Simulation summary

Q: What does r²SCAN+rVV10 give for zinc telluride (P6_422)?
A: The calculated min. direct gap is 1.06 eV.
Measurements on ZnTe (F-43m) find a band gap of 2.3 eV (300 K).

Q: What does r²SCAN+rVV10 give for LaPS4 (P4_2/mnm)?
A: The calculated min. direct gap is 1.93 eV.

Task: estimate the r²SCAN+rVV10 result for Cs2Te5 (Cmcm).
Answer: calculated min. direct gap 0.54 eV

Q: What does HSE06 give for Sr2Mg3CdAs4 (Cm)?
A: The calculated min. direct gap is 1.84 eV.

Task: estimate the HSE06 result for BaCa2Bi2 (Cmc2_1).
Answer: calculated min. direct gap 0.71 eV

Q: What does HSE06 give for K3NbTe3Se (Pnma)?
A: The calculated min. direct gap is 2.01 eV.

Q: What does HSE06 give for tungsten dioxydiiodide (C2/c)?
A: The calculated min. direct gap is 0.39 eV.

Task: estimate the r²SCAN+rVV10 result for BeCO3·H2O (P1).
Answer: calculated min. direct gap 6.41 eV